Zr2Ta3Ge4 (zirconium tantalum germanide) [P21/c, No. 14], (010)-oriented surface, 10.4-Å-thick slab
functional: HSEsol
remark: doubtful: it includes the strain energy of another functional's geometry
surface energy: 2.5 J/m2

Tl2GeS3 [P-1, No. 2]
functional: r²SCAN+rVV10
lattice constant a: 6.656 Å
lattice constant b: 6.698 Å
lattice constant c: 8.388 Å

intermetallic Hf3Zr3GaBi2 [P-62m, No. 189]
functional: AM05
formation energy: -0.4 eV/atom

La2PdAs (lanthanum palladium arsenide) [Cmcm, No. 63]
functional: DFT-r2SCAN
density of states within about 0.2 eV of the Fermi level: 0.642 states/eV per atom

YB6 [Pm-3m], Ta substituting for Y, 1 in 4
functional: optB88-vdW
remark: doubtful: it includes the strain energy of another functional's geometry
substitution energy: 4.5 eV

CsLiHgF6 (cesium lithium mercury fluoride) [P312, No. 149], (11-20)-oriented surface, 8.2-Å-thick slab
functional: DFT-r2SCAN
remark: doubtful: the cells may differ in a second way, such as a distortion that only some of them made, so their differences needn't come from the stated change
electron affinity: 7.5 eV

HfSnPtS6 (hafnium tin platinum sulfide), Bi_{Pt} in a sheet, 1 of 4 replaced
functional: WC
remark: doubtful
work function: 6.4 eV

intermetallic Nb3Ir5 [Amm2, No. 38]
functional: DFT-PBEsol
volume: 15 Å³/atom

MgGaAs (magnesium gallium arsenide) [C2, No. 5], (100)-oriented surface, 14.8-Å-thick slab
functional: DFT-HSE06
electron affinity: 4.2 eV

SrZnBiSb (strontium zinc bismuth antimonide) [I4/mmm, No. 139]
functional: DFT-PBEsol
lowest optical phonon at the zone centre (negative if imaginary): 34.15 cm⁻¹

Y2SiSe [P4/mmm, No. 123], neutral V_{Si}, relative to the pure elements, supercell of 32 atoms
functional: DFT-HSE06
remark: doubtful: it includes the strain energy of another functional's geometry
formation energy: 1.6 eV

intermetallic RhPt3Zn4 [P4/mmm, No. 123], Mg_{Zn}, 1 of 16 replaced
functional: SOGGA
density of states within about 0.4 eV of the Fermi level: 0.246 states/eV per atom

ordered WS0.5Se0.5Te [P3m1, No. 156], Cl_{S}, 1 of 4 replaced
functional: LAK
remark: doubtful: it includes the strain energy of another functional's geometry
substitution energy: 1.2 eV

intermetallic Fe3Ni8 [C2/m, No. 12]
functional: SevenNet-0 (machine-learned potential)
lowest optical phonon at the zone centre (negative if imaginary): 84.86 cm⁻¹

intermetallic BaPd2Ga [R-3m, No. 166], (11-20)-oriented surface, 6.6-Å-thick slab
functional: DFT-r2SCAN
density of states within about 0.2 eV of the Fermi level: 0.450 states/eV per atom

In2GaAl3P6 [P3m1]
functional: B3PW91
calculated widest gap near the Fermi level: 2.322 eV
calculated gap between filled and empty levels: 2.322 eV

Nb3AlC [Cmcm]
functional: DFT-r2SCAN
density of states within about 0.4 eV of the Fermi level: 0.431 states/eV per atom

intermetallic ScZrZn3 [Cmcm, No. 63]
functional: DFT-PBEsol
remark: without LO-TO splitting
highest zone-center phonon: 252 cm-1

Hf9Zr13Ta2N24 [P31m], middle pair
functional: DFT-r2SCAN
density of states within about 0.4 eV of the Fermi level: 0.266 states/eV per atom

InCuSb (indium copper antimonide) [F-43m, No. 216]
functional: DFT-r2SCAN
remark: doubtful
density of states within about 0.4 eV of the Fermi level: 0.453 states/eV per atom

intermetallic PdAgSn2 [P-3m1, No. 164]
functional: MACE-MPA-0 (machine-learned potential)
formation energy: -0.3 eV/atom

Ti6PdSb (titanium palladium antimonide) [Pm-3, No. 200], Mg_{Ti}, 4.17% Mg doping
functional: DFT-r2SCAN
lattice constant a: 5.133 Å
mean distance from the doped site to its 14 nearest neighbours: 3.006 Å
change in volume per atom: 0.711 %

intermetallic NbCo5 [Cmmm, No. 65]
functional: DFT-r2SCAN
magnetic moment: 1.1 μB/atom

intermetallic Nb5Mo4Al [P4/mmm, No. 123]
functional: HSE03
calculated band gap: 0.0 eV

Zr4GaC2 (zirconium gallium carbide) [Cmcm, No. 63], Hf_{Zr} (4-fold site), 1 of 24 replaced
functional: DFT-r2SCAN
substitution energy: 0.1 eV

ThNI [P4/nmm, No. 129], nanosheet, 1 ML
functional: rVV10
ionization potential: 6.0 eV

NbAu [Cmme]
functional: DFT-r2SCAN
density of states within about 0.2 eV of the Fermi level: 0.633 states/eV per atom
mean Fermi velocity: 5.253 10⁵ m/s

AgSn2Sb (silver tin antimonide) [R-3m, No. 166], (11-20)-oriented surface, 4.2-Å-thick slab
functional: DFT-PBEsol
surface energy: 0.5 J/m2

intermetallic LiYbPb [P-6m2, No. 187]
functional: DFT (LDA)
density of states within about 0.2 eV of the Fermi level: 0.387 states/eV per atom

ScIn2Ga3N6 (scandium indium gallium nitride) [P3m1, No. 156], C_{N} (next to 3 Ga and 1 Sc), 1 of 24 replaced
functional: DFT-r2SCAN
net spin moment of the cell: 1 μB
largest spin moment on one atom: 0.520 μB

intermetallic Ir3RhAl4 [I4/mmm, No. 139]
functional: DFT-PBEsol
remark: without LO-TO splitting
highest zone-center phonon: 432 cm-1

GeBi2S4 [R-3m, No. 166], nanosheet, 2-layer
functional: r²SCAN+rVV10
ionization potential: 6.2 eV